DFT results

N$_2$H$_4$* → 2 NH$_2$* step on Ru(0001) bearing an adlayer of 9.8 NH/nm², slab cell with a surface area of 1.02 nm² by RPBE//rev-vdW-DF2 (remark: the barrier may be too high, as the path starts above the reactants' lowest state; the layer rearranges into a higher form than its reference, and a lower one may exist; any barrier to entering the layer is left out) → transition-state energy relative to the gas-phase reactant 1.02 eV
the reaction MoOCl4* → MoOCl3* + Cl* on Mo(110) precovered with 3.6 C2H5 per nm², 1.12 nm² cell by optB88-vdW//rev-vdW-DF2 (remark: the same calculation in rev-vdW-DF2 missed its lab check on clean surfaces' barriers; the layer rearranges into a higher form than its reference, and a lower one may exist) → transition-state energy relative to the gas-phase reactant -5.66 eV
IrH(CO)$_4$(ads) → Ir(CO)$_4$(ads) + H(ads) on the Ir(111) surface by r²SCAN+rVV10//rev-vdW-DF2 (remark: the same calculation in rev-vdW-DF2 missed its lab check; it probably has a faster way to split; only an estimate, as no saddle converged; a reactant or product has no intact minimum) → transition-state energy relative to the gas-phase reactant -3.82 eV
H abstraction from NH$_3$* forming NH$_2$* and H* on Rh(111) functionalized with 1.3 acac per nm², 1.57 nm² cell, acac: acetylacetonate by optB88-vdW//rev-vdW-DF2 (remark: the same calculation in rev-vdW-DF2 missed its lab check on clean surfaces' barriers; any barrier to entering the layer is left out) → transition-state energy relative to the gas-phase reactant 0.16 eV
dissociation of adsorbed MoO$_2$Cl$_2$ into adsorbed MoOCl$_2$ and O on Cl-covered, Si-terminated tetragonal MoSi$_2$(112) (8.1 Cl nm⁻²), slab cell with a surface area of 1.24 nm² by rev-vdW-DF2 (remark: this method missed its lab check on clean surfaces' barriers; the layer has a lower arrangement that the search missed; the surface itself rearranges; the layer rearranges into a higher form than its reference, and a lower one may exist; may include a further rebuilding of the surface) → transition-state energy relative to the gas-phase reactant -0.75 eV, ΔΔE_TS (covered − clean, each vs. gas phase) 1.82 eV